First-principles data

- trigonal Hf2NbC3 (P-3m1, trigonal), uniaxial strain ε = +1.6% along [0001]: r2SCAN volume 12.2 Å^3/atom